First-principles data

* MgO₂Zn (P3m1, No. 156), neutral Zn vacancy defect, 36-atom supercell: PBE net spin magnetisation per cell 2 Bohr magnetons, maximum site-projected spin moment 0.265 Bohr magnetons